Calculated properties

## single Si adatom on Si(100)-(2×1), with one Cl on each dimer atom
r2SCAN+rVV10 results
remark: not checked against measurements; a lower site may have been missed; one such structure, met by chance
adsorption energy relative to the gas-phase atom after incorporation into or restructuring of the surface: -2.806 eV

## a single Mo adatom on Cu(111) with a quarter monolayer of I
r2SCAN+rVV10 results
remark: this method missed its lab check on metal adatoms; the added element's arrangement is assumed; one such structure, met by chance
adsorption energy relative to the gas-phase atom after incorporation into or restructuring of the surface: -3.779 eV

## single W adatom at a close-packed step on the Au(100) surface
r2SCAN+rVV10 results
remark: this method missed its lab check on metal adatoms; one such structure, met by chance
adsorption energy relative to the gas-phase atom after incorporation into or restructuring of the surface: -5.066 eV

## single Sn adatom on the bare wurtzite ZnO(10-10) surface
r2SCAN+rVV10 results
remark: this method missed its lab check on metal adatoms; one such structure, met by chance
adsorption energy relative to the gas-phase atom after incorporation into or restructuring of the surface: -3.000 eV

## single Mg adatom on the bare anatase TiO₂(101) surface
r2SCAN+rVV10 results
remark: this method missed its lab check on metal adatoms; the program warned about an electronic state; one such structure, met by chance
adsorption energy relative to the gas-phase atom after incorporation into or restructuring of the surface: -3.487 eV